Computed values

La-doped layered hexagonal GaN (4.17% of cation sites, layers held flat), fully relaxed Ga46La2N48 supercell, one special quasi-random structure
functional: r²SCAN+rVV10
effective CN of Ga: 3.5
average bond length of Ga: 1.942 Å
effective CN of La: 4.4
average bond length of La: 2.309 Å
effective CN of N: 3.4
average bond length of N: 1.943 Å

rock salt-type GaN:Zn,Nb (8.33% Zn, 4.17% Nb, relative to all cations), fully relaxed Ga42Zn4Nb2N48 supercell, one special quasi-random structure
functional: r²SCAN+rVV10
effective CN of Ga: 5.9
average bond length of Ga: 2.106 Å
effective CN of Nb: 5.6
average bond length of Nb: 2.087 Å
effective CN of Zn: 5.9
average bond length of Zn: 2.189 Å

Ga-doped monoclinic Hf0.5Zr0.5O2 (P21/c) with Ga on 6.25% of cation sites and charge-compensating vacancies on 1.56% of O sites, epitaxially strained to the (111) plane of the polar phase at -1% biaxial strain, in its own lowest-energy orientation, single Hf15Zr15Ga2O63 SQS
functional: r²SCAN+rVV10
remark: the monoclinic phase is strongly distorted
effective CN of Ga: 4.4
average bond length of Ga: 1.910 Å
effective CN of Hf: 6.3
average bond length of Hf: 2.112 Å
effective CN of Zr: 6.2
average bond length of Zr: 2.123 Å

Ga-doped rutile TiO2 (3 Ga on Ti sites and 1 on interstitial sites per 12 f.u.), most stable configuration found, fully relaxed cell, P1 symmetry
functional: r²SCAN+rVV10
remark: not checked against measurements; the rutile cell can't hold a distortion that may lower it
effective coordination number (ECN) of gallium: 5.8
maximum atomic displacement of O relative to its ideal position: 0.22 Å

antipolar o-Hf0.5Zr0.5O2 (Pbca) containing 6.25% Al and 6.25% Ga on a cation basis plus compensating V_O on 3.12% of the O sublattice, fully relaxed Hf14Zr14Al2Ga2O62 supercell, one special quasi-random structure
functional: r²SCAN+rVV10
effective CN of Ga: 4.8
average bond length of Ga: 1.952 Å
effective CN of O: 3.3
average bond length of O: 2.104 Å

Y-doped layered hexagonal GaN (8.33% of cation sites, layers held flat), epitaxial constraint: wurtzite-phase (0001), biaxial strain 0%, single quasirandom configuration, Ga44Y4N48
functional: r²SCAN+rVV10
effective CN of Ga: 3.1
average bond length of Ga: 1.856 Å
effective CN of Y: 4.3
average bond length of Y: 2.181 Å
effective CN of N: 2.9
average bond length of N: 1.860 Å

Y-doped wurtzite GaN with Y on 41.7% of cation sites, fully relaxed Ga28Y20N48 supercell, one special quasi-random structure
functional: r²SCAN+rVV10
effective CN of Ga: 3.9
average bond length of Ga: 1.981 Å
effective CN of Y: 4.0
average bond length of Y: 2.235 Å
effective CN of N: 3.6
average bond length of N: 2.048 Å

B-doped wurtzite GaN with B on 16.7% of cation sites, (0001) film, +3% biaxial strain, one Ga40B8N48 SQS
functional: r²SCAN+rVV10
effective CN of Ga: 4.0
average bond length of Ga: 1.958 Å
effective CN of B: 3.7
average bond length of B: 1.619 Å
effective CN of N: 3.2
average bond length of N: 1.831 Å